harmonic transition-state theory on rev-vdW-DF2 predicts that the reaction Hf(N(CH3)2)2(NH2)* → Hf(N(CH3)2)2(NH)* + H* on Hf/N-terminated HfN(100) (remark: this method missed its lab check on barriers; the program warned about an electronic state; the barrier may be too low, as DFT didn't follow the whole path) has a log10 of the forward rate constant in s⁻¹ (200 °C) of 6.2, a log10 of the forward rate constant in s⁻¹ (300 °C) of 7.3, a log10 of the forward rate constant in s⁻¹ (400 °C) of 8.2 and a log10 of the backward rate constant in s⁻¹ (300 °C, per site at unit coverages) of 0.6.

rev-vdW-DF2 predicts that Ga in place of one W atom 4.6 Å below the W(100) surface (remark: this method missed its lab check on pure metals) has a substitution energy (Ga taken from gaseous GaH3 minus 3/2 H2, W returned to solid W) of -0.39 eV.